DFT results

Calculations on a freestanding 1.76-nm-thick (101)-oriented thin film of tantalum silicide (Ta2Si) [I4/mcm] (27 atomic planes, Ta termination top and bottom, bulk-truncated d_12(Ta–Si) = 0.34 Å, 300 K, I ∥ [010]) with PBEsol + non-self-consistent spin-orbit coupling on rescaled r2SCAN geometries (remark: not checked against measurements) yield a ballistic-limit G/W of 3.54 G₀/nm, a ballistic conductance per unit area of 0.156 ×10¹⁵ S/m², a ratio of ballistic conductance per cross-sectional area to that of the bulk of 0.608 and a relative conductivity σ/σ_bulk (constant-τ approximation, same τ for both) of 0.199. With DFT (r2SCAN), we obtain for a freestanding 0.62-nm-thick (110)-oriented thin film of cobalt silicide (CoSi) [P213] (12 atomic planes, Si termination top and bottom (cut 0.58 Å above the next Co/Si plane), top face with an ordered N layer of 3.7 nm⁻², 300 K, I ∥ [1-10]) (remark: not checked against measurements; magnetic here, unlike the bulk, perhaps spuriously; functionals differ widely on its moments; the adsorbed layer is unstable against desorbing as molecules) a ballistic-limit G/W of 1.25 G₀/nm, a ballistic conductance per unit area of 0.156 ×10¹⁵ S/m², a ratio of ballistic conductance per cross-sectional area to that of the bulk of 2.36, a relative conductivity σ/σ_bulk (constant-τ approximation, same τ for both) of 3.16, a majority-spin fraction of the ballistic conductance of 93 % and a G_bal/G_bal,clean along the same crystal direction of 0.964.